With r2SCAN meta-GGA, we obtain for an Ir-on-In substitution in ordered In<sub>0.5</sub>Al<sub>0.5</sub>P (P-4m2, #115) a Bader charge of the Ir atom in charge state +2 of -0.12 e and a Bader charge of the Ir atom in charge state +1 of -0.11 e.
Calculations on an Ir-on-Ga substitution in ordered Ga<sub>0.75</sub>Al<sub>0.25</sub>P (P-43m, #215) (atomically ordered alloy) with r2SCAN meta-GGA yield a Bader charge of the Ir atom in charge state +2 of -0.14 e and a Bader charge of the Ir atom in charge state +1 of -0.14 e.
Calculations on Ir on Mg's site in MgZnSe2 (P-4m2) (an ordered alloy) with r2SCAN+rVV10 yield a Bader charge of the Ir atom in charge state +2 of 0.32 e, a Bader charge of the Ir atom in charge state +1 of 0.30 e, a Bader charge of the Ir atom in charge state 0 of 0.24 e and a Bader charge of the Ir atom in charge state -1 of -0.01 e.